According to CCSD(T)//ωB97X-D3(BJ), the homogeneous gas reaction in which Rh(CH2CHCH2)(CO) oxidatively adds Si2H6 to afford Rh(CH2CHCH2)(SiH3)2(CO) (remark: the same calculation in ωB97M-V missed its lab check on activation energies; its basis overbinds saddles with such heavy atoms, so the barrier is probably too low) has a ΔH‡ (298 K, singlet path, vs. separated reactants) of -130.3 kJ mol⁻¹.
At the HSE06 level, H interstitial near the Si(001) interface with Si4O5N2 (1.9 Å into the amorphous Si4O5N2 from interface 2, bonded to 1 N at charge +1, bonded to 1 Si at charge -1, Fermi level at the VBM of Si, against H2 molecules) (remark: one site in one model; its depth differs with its charge; not checked against measurements) shows a formation energy, charge state -1 of 1.95 eV.
At the r²SCAN+rVV10 level, the reaction Si-C + H2S → Si-SH + H-C of one molecule with one Si-C bond in Si36N22C28H54 model of a-SiCN:H at 39 at% H (attack at the Si of one SiN2C2 unit, 1.92 Å bond picked for low saddle-point energy, leaving C attached to 1 H and 3 Si at 93°, 102° and 146° to this bond) (remark: not checked against measurements; the glass is a bond-switching model) shows an energy of the molecular precursor state relative to the gas-phase molecule plus the empty glass of -0.46 eV.
At the HSE06 on r²SCAN geometries level, an In atom (neighbours O at 2.13, 2.14, 2.21 and 2.23 Å; nearest metal Zn at 3.04 Å; 2.05 Å from the defect) with the most spin in its sphere at an O vacancy (charge +1; the missing O was bonded to 2 In and 2 Zn; nearest metals Zn at 2.0 Å, In at 2.0 Å, In at 2.4 Å, Zn at 2.8 Å and In at 3.4 Å) in a-InGaZnO (In:Ga:Zn = 2:1:3) (remark: a learned potential made the glass; it may ionize in a larger cell; this form is never the stable one in HSE06) shows a s contribution to the local spin moment in the PAW sphere of 0.157 electrons, a p-projected spin density integrated over the atomic PAW sphere of 0.062 electrons and a d spin density integrated over the atom's PAW sphere of 0.007 electrons.
At the LAK on r²SCAN geometries level, an O atom (bonded to 2 In and 1 Zn; 3.23 Å from the defect) at interstitial H (charge +1; as a hydroxyl; nearest metals Zn at 2.3 Å, Zn at 2.3 Å, Zn at 2.5 Å, In at 2.6 Å and In at 2.7 Å) in a-InGaZnO (In:Ga:Zn = 3:1:2) (remark: such values missed their lab check; a learned potential made the glass) shows a ¹⁷O quadrupolar coupling constant C_Q of 4.32 MHz.
According to HSE06, the V_O-H_i complex in β-gallia (3-coordinate O site, mean O–Ga bond length 1.91 Å, spin-only moments 0 μB (charge +3) and 1 μB (charge +2), charge +3 in a higher-lying local minimum) (remark: it has rearranged away from the named sites; one charge is never the lowest (negative U); the pair isn't bound at some charges) has a ΔQ (+3/+2) of 7.19 amu^½ Å and a maximum displacement of any atom between the q = +3 and q = +2 geometries of 0.76 Å.
According to r²SCAN+rVV10, a shorted PbZr0.5Ti0.5O3 FeCAP (P4mm phase, (001) orientation) with SrO-terminated SrMoO3(001) on both sides (17 cation planes thick, ending in (Zr,Ti)O2, ordered alloy, cubic perovskite SrMoO3 strained to fit the film, abrupt single-domain model, planes counted from the interface that the polarization points away from) (remark: not checked against measurements) has an average Bader charge of the cations in cation plane 7 of 2.47 e, an average Bader charge of the cations in cation plane 8 of 1.40 e, an average Bader charge of the cations in cation plane 9 of 2.47 e, an average Bader charge of the cations in cation plane 10 of 1.40 e, an average Bader charge of the cations in cation plane 11 of 2.47 e and an average Bader charge of the cations in cation plane 12 of 1.40 e.
According to PBE0-D3(BJ)/SMD//B3LYP-D4, aqueous acid attack by H3O⁺ on cluster-modeled TiO2 (Ti(OH)3-OTi(OH)3) with hydrolytic Ti-O bond rupture (3 extra explicit H2O, [etchant] = 1 M, hydrolysis pathway) (remark: this method missed its lab check; includes the metal's uptake of water; the metal may hold too few waters; forms with a further bridge, which can be much lower, were left out) has a Gibbs free energy of the reactant complex relative to the separated reactants at 25 °C of 2.3 kJ mol⁻¹, a ΔG_TS relative to the free reactants for Ti–O bond scission at 25 °C of 45.2 kJ mol⁻¹ and a Gibbs energy ΔG of the post-reactive complex relative to the reactants at infinite separation (25 °C) of 32.0 kJ mol⁻¹.